First-principles data

* Pd3B (P6_322): SCAN average DOS within approximately ±0.2 eV of the Fermi level 0.323 states/eV per atom
* CdK2GeSe4 (I-42m): DFT-PBEsol θD from the mean sound velocity 183.0 K